{"formula": "gas-phase dissociative electron attachment e⁻ + CrCp(NH2) → CrCp⁻ + NH2", "xc": "ωB97M-V//ωB97X-D3(BJ)", "remark": "not checked against measurements", "thermochemical threshold energy at 0 K [eV]": 2.89}
{"formula": "the gas-phase dissociative electron attachment e⁻ + CrCp(NH2) → Cr(NH2)⁻ + Cp", "xc": "CCSD(T)//ωB97X-D3(BJ)", "remark": "not checked against measurements", "thermochemical threshold energy at 0 K [eV]": 3.13}
{"formula": "SnCl3(hfac) + e⁻ → SnCl3 + hfac⁻ (gas-phase DEA)", "case": "hfac: hexafluoroacetylacetonato", "xc": "r²SCAN-D4//ωB97X-D3(BJ)", "remark": "not checked against measurements", "thermochemical threshold energy at 0 K [eV]": -1.08}
{"formula": "gas-phase dissociative ionization e⁻ + MoCl2(NCMe)2 → MoCl(NCMe)2⁺ (rearranged) + Cl + 2 e⁻", "case": "NCMe: acetonitrile", "xc": "ωB97M-V//ωB97X-D3(BJ)", "remark": "not checked against measurements", "thermochemical threshold energy at 0 K [eV]": 9.66}
{"formula": "the gas-phase dissociative electron attachment e⁻ + MnCp(CO)2(PH3) → Mn(CO)2(PH3)⁻ + Cp", "xc": "ωB97M-V//ωB97X-D3(BJ)", "remark": "not checked against measurements; the double hybrid and the other functionals disagree; spin-contaminated", "thermochemical threshold energy at 0 K [eV]": 3.70}
{"formula": "dissociative ionization of isolated Mg(OH)(Me-amd) by electron impact, forming the Mg(OH)⁺ ion, a neutral Me-amd fragment and 2 electrons", "case": "Me-amd: N,N'-dimethylacetamidinato", "xc": "r²SCAN-D4//ωB97X-D3(BJ)", "remark": "not checked against measurements", "thermochemical threshold energy at 0 K [eV]": 11.55}
{"formula": "gas-phase ion-pair formation e⁻ + CoCp(NCMe) → CoCp⁻ + MeCN⁺ + e⁻", "case": "NCMe: acetonitrile", "xc": "PBE0-D3(BJ)//ωB97X-D3(BJ)", "remark": "not checked against measurements; a ground state's spin is unsure; a structure keeps a stray imaginary mode", "thermochemical threshold energy at 0 K [eV]": 12.55}
{"formula": "electron-impact fragmentation of SnF4(AsH3) gas into the anion SnF4⁻ and the cation AsH3⁺", "xc": "CCSD(T)//ωB97X-D3(BJ)", "remark": "not checked against measurements", "thermochemical threshold energy at 0 K [eV]": 7.75}
{"formula": "gas-phase dissociative electron attachment e⁻ + La(NH2)(OiPr)2 → La(OiPr)2⁻ + NH2", "xc": "PBE0-D3(BJ)//ωB97X-D3(BJ)", "remark": "not checked against measurements", "thermochemical threshold energy at 0 K [eV]": 3.11}
{"formula": "gas-phase dissociative electron attachment e⁻ + AlMe3(NMe3) → AlMe3⁻ + NMe3", "xc": "CCSD(T)//ωB97X-D3(BJ)", "remark": "not checked against measurements", "thermochemical threshold energy at 0 K [eV]": 1.27}
{"formula": "gas-phase dissociative ionization e⁻ + Hf(NHMe)(NMe2)3 → Hf(NMe2)3⁺ + NHMe + 2 e⁻", "xc": "r²SCAN-D4//ωB97X-D3(BJ)", "remark": "not checked against measurements", "thermochemical threshold energy at 0 K [eV]": 9.30}
{"formula": "gas-phase dissociative ionization e⁻ + NbCl5(OMe2) → NbCl4(OMe2) + Cl⁺ + 2 e⁻", "xc": "r²SCAN-D4//ωB97X-D3(BJ)", "remark": "not checked against measurements", "thermochemical threshold energy at 0 K [eV]": 16.12}
{"formula": "gas-phase dissociative electron attachment e⁻ + Zr(MeCp)Me → ZrMe⁻ + MeCp", "xc": "CCSD(T)//ωB97X-D3(BJ)", "remark": "not checked against measurements", "thermochemical threshold energy at 0 K [eV]": 3.89}
{"formula": "gas-phase electron-impact dipolar dissociation of YCl3(C5H5N) to YCl3⁻ + C5H5N⁺ + e⁻", "case": "py: pyridine", "xc": "ωB97M-V//ωB97X-D3(BJ)", "remark": "not checked against measurements", "thermochemical threshold energy at 0 K [eV]": 9.30}
{"formula": "gas-phase dissociative ionization e⁻ + Cu(MeCp)2 → Cu(MeCp)⁺ + MeCp + 2 e⁻", "xc": "r²SCAN-D4//ωB97X-D3(BJ)", "remark": "not checked against measurements", "thermochemical threshold energy at 0 K [eV]": 9.61}